{"compound": "cubic AlPt", "space_group": "P2₁3, No. 198", "system": "free-standing (100) nanofilm (thickness 0.73 nm), thickness 6 atomic layers, two mixed Al/Pt surfaces, each cut 0.92 Å above the underlying Al/Pt layer", "method": "r²SCAN", "remark": "not checked against measurements", "excess energy over the bulk crystal (0 K) [eV/atom]": 0.379, "excess energy per nominal surface area (0 K) [J/m²]": 1.53}
{"compound": "cubic tantalum", "space_group": "Im-3m, No. 229", "system": "free-standing (110) nanofilm (thickness 3.04 nm), number of atomic layers N = 13", "method": "RPBE on rescaled r²SCAN geometries", "remark": "not checked against measurements", "excess energy over the bulk crystal (0 K) [eV/atom]": 0.168, "excess energy per nominal surface area (0 K) [J/m²]": 2.22}
{"compound": "tetragonal titanium aluminide", "space_group": "P4/mmm, No. 123", "system": "free-standing [001] NW (diameter 0.95 nm), indices of the four-atom cell, 18 atoms per repeat, as Al9Ti9", "method": "RPBE on rescaled r²SCAN geometries", "remark": "not checked against measurements", "excess energy over the bulk crystal (0 K) [eV/atom]": 0.772, "excess energy per nominal surface area (0 K) [J/m²]": 1.79}
{"compound": "tetragonal copper dialuminide", "space_group": "I4/mcm, No. 140", "system": "free-standing (110) nanofilm (thickness 1.41 nm), 13 atomic layers, symmetric Al termination, as-cut d12 = 1.35 Å to the subsurface Al layer", "method": "r²SCAN", "remark": "not checked against measurements", "excess energy over the bulk crystal (0 K, surplus atoms referred to Al metal) [eV/atom]": 0.142, "excess energy per nominal surface area (0 K, surplus atoms referred to Al metal) [J/m²]": 1.12}
{"compound": "hexagonal niobium disilicide", "space_group": "P6₂22, No. 180", "system": "free-standing (0001) nanofilm (thickness 0.44 nm), number of atomic layers N = 2", "method": "PBEsol on rescaled r²SCAN geometries", "remark": "not checked against measurements", "excess energy over the bulk crystal (0 K) [eV/atom]": 0.972, "excess energy per nominal surface area (0 K) [J/m²]": 2.35}
{"compound": "cubic gold", "space_group": "Fm-3m, No. 225", "system": "free-standing [111] NW (diameter 0.56 nm), 10 atoms per unit cell", "method": "RPBE on rescaled r²SCAN geometries", "remark": "not checked against measurements; partly reconstructed from the ideal cut", "excess energy over the bulk crystal (0 K) [eV/atom]": 0.578, "excess energy per nominal surface area (0 K) [J/m²]": 0.71}
{"compound": "cubic cobalt disilicide", "space_group": "Fm-3m, No. 225", "system": "free-standing (111) nanofilm (thickness 2.45 nm), 24 atomic planes, both surfaces ending in Si 0.77 Å above the adjacent Co plane as cut", "method": "PBEsol on rescaled r²SCAN geometries", "remark": "not checked against measurements", "excess energy over the bulk crystal (0 K) [eV/atom]": 0.110, "excess energy per nominal surface area (0 K) [J/m²]": 1.73}
{"compound": "tetragonal molybdenum disilicide", "space_group": "I4/mmm, No. 139", "system": "free-standing (110) nanofilm (thickness 0.45 nm), number of atomic layers N = 2", "method": "r²SCAN", "remark": "not checked against measurements", "excess energy over the bulk crystal (0 K) [eV/atom]": 0.824, "excess energy per nominal surface area (0 K) [J/m²]": 2.24}
{"compound": "cubic AlIr", "space_group": "Pm-3m, No. 221", "system": "free-standing [100] NW (diameter 1.85 nm), 60 atoms per unit cell, composition Al₃₀Ir₃₀", "method": "PBEsol on rescaled r²SCAN geometries", "remark": "not checked against measurements", "excess energy over the bulk crystal (0 K) [eV/atom]": 0.462, "excess energy per nominal surface area (0 K) [J/m²]": 2.55}
{"compound": "cubic silver", "space_group": "Fm-3m, No. 225", "system": "free-standing [110] NW (diameter 1.03 nm), 14 atoms per unit cell", "method": "RPBE on rescaled r²SCAN geometries", "remark": "not checked against measurements", "excess energy over the bulk crystal (0 K) [eV/atom]": 0.282, "excess energy per nominal surface area (0 K) [J/m²]": 0.64}
{"compound": "cubic copper", "space_group": "Fm-3m, No. 225", "system": "free-standing (100) nanofilm (thickness 0.18 nm), 1 ML thick", "method": "PBEsol on rescaled r²SCAN geometries", "remark": "not checked against measurements", "excess energy over the bulk crystal (0 K) [eV/atom]": 1.424, "excess energy per nominal surface area (0 K) [J/m²]": 1.80}
{"compound": "cubic cobalt monosilicide", "space_group": "P2₁3, No. 198", "system": "free-standing (100) nanofilm (thickness 2.41 nm), thickness 44 atomic layers, two mixed Co/Si surfaces, each cut 0.87 Å above the underlying Co/Si layer", "method": "PBEsol on rescaled r²SCAN geometries", "remark": "not checked against measurements", "excess energy over the bulk crystal (0 K) [eV/atom]": 0.125, "excess energy per nominal surface area (0 K) [J/m²]": 2.30}
{"compound": "IrSi", "space_group": "Pnma", "system": "free-standing 0.83 nm thick (100) film, 9 atomic layers, both faces Si-terminated and cut 1.00 Å above the next Ir layer", "method": "RPBE on rescaled r²SCAN geometries", "remark": "not checked against measurements", "excess energy over the bulk crystal (0 K) [eV/atom]": 0.501, "excess energy per nominal surface area (0 K) [J/m²]": 2.31}
{"compound": "cubic iridium", "space_group": "Fm-3m, No. 225", "system": "free-standing (111) nanofilm (thickness 2.22 nm), number of atomic layers N = 10", "method": "PBEsol on rescaled r²SCAN geometries", "remark": "not checked against measurements", "excess energy over the bulk crystal (0 K) [eV/atom]": 0.213, "excess energy per nominal surface area (0 K) [J/m²]": 2.68}
{"compound": "cubic cobalt aluminide", "space_group": "Pm-3m, No. 221", "system": "free-standing (111) nanofilm (thickness 3.02 nm), 37-layer slab, Al-terminated on both sides", "method": "RPBE on rescaled PBEsol geometries", "remark": "not checked against measurements", "excess energy over the bulk crystal (0 K, surplus atoms referred to Al metal) [eV/atom]": 0.079, "excess energy per nominal surface area (0 K, surplus atoms referred to Al metal) [J/m²]": 1.64}
{"compound": "NiSi2", "space_group": "Fm-3m", "system": "free-standing 1.24 nm thick (111) film, 12 atomic layers, both faces Si-terminated and cut 0.78 Å above the next Ni layer", "method": "RPBE on rescaled r²SCAN geometries", "remark": "not checked against measurements", "excess energy over the bulk crystal (0 K) [eV/atom]": 0.120, "excess energy per nominal surface area (0 K) [J/m²]": 0.88}
{"compound": "Mo3Al", "space_group": "Pm-3n", "system": "free-standing 0.93 nm thick (100) film, 7 atomic layers, both faces Al/Mo-terminated", "method": "RPBE on rescaled r²SCAN geometries", "remark": "not checked against measurements", "excess energy over the bulk crystal (0 K, surplus atoms referred to Al metal) [eV/atom]": 0.491, "excess energy per nominal surface area (0 K, surplus atoms referred to Al metal) [J/m²]": 2.37}
{"compound": "RuSi", "space_group": "Pm-3m", "system": "free-standing 0.55 nm diameter [110] nanowire, 8 atoms per repeat, as Ru4Si4", "method": "r²SCAN", "remark": "not checked against measurements; magnetic here, unlike the bulk, perhaps spuriously", "excess energy over the bulk crystal (0 K) [eV/atom]": 1.508, "excess energy per nominal surface area (0 K) [J/m²]": 2.70}
{"compound": "cubic aluminum", "space_group": "Fm-3m, No. 225", "system": "free-standing [111] NW (diameter 2.1 nm), 151 atoms per unit cell", "method": "r²SCAN", "remark": "not checked against measurements", "excess energy over the bulk crystal (0 K) [eV/atom]": 0.216, "excess energy per nominal surface area (0 K) [J/m²]": 1.15}
{"compound": "orthorhombic Ru₂Si", "space_group": "Pnma, No. 62", "system": "free-standing [010] NW (diameter 0.45 nm), 5 atoms per unit cell, composition Ru₃Si₂", "method": "RPBE on rescaled r²SCAN geometries", "remark": "not checked against measurements", "excess energy over the bulk crystal (0 K, surplus atoms referred to diamond Si) [eV/atom]": 1.589, "excess energy per nominal surface area (0 K, surplus atoms referred to diamond Si) [J/m²]": 2.18}
{"compound": "orthorhombic rhodium silicide", "space_group": "Pnma, No. 62", "system": "free-standing [010] NW (diameter 0.75 nm), 10 atoms per unit cell, composition Rh₅Si₅", "method": "r²SCAN", "remark": "not checked against measurements; magnetic here, unlike the bulk, perhaps spuriously", "excess energy over the bulk crystal (0 K) [eV/atom]": 1.070, "excess energy per nominal surface area (0 K) [J/m²]": 2.35}
{"compound": "cubic molybdenum", "space_group": "Im-3m, No. 229", "system": "free-standing (111) nanofilm (thickness 1.18 nm), number of atomic layers N = 13", "method": "RPBE on rescaled r²SCAN geometries", "remark": "not checked against measurements", "excess energy over the bulk crystal (0 K) [eV/atom]": 0.472, "excess energy per nominal surface area (0 K) [J/m²]": 2.82}
{"compound": "Nb", "space_group": "Im-3m", "system": "free-standing 1.06 nm diameter [100] nanowire, 16 atoms per repeat", "method": "PBEsol on rescaled r²SCAN geometries", "remark": "not checked against measurements; run without spin, though it may be magnetic", "excess energy over the bulk crystal (0 K) [eV/atom]": 1.034, "excess energy per nominal surface area (0 K) [J/m²]": 2.45}
{"compound": "cubic ruthenium aluminide", "space_group": "Pm-3m, No. 221", "system": "free-standing [111] NW (diameter 0.44 nm), 6 atoms per unit cell, composition Al₃Ru₃", "method": "PBEsol on rescaled r²SCAN geometries", "remark": "not checked against measurements", "excess energy over the bulk crystal (0 K) [eV/atom]": 2.091, "excess energy per nominal surface area (0 K) [J/m²]": 2.81}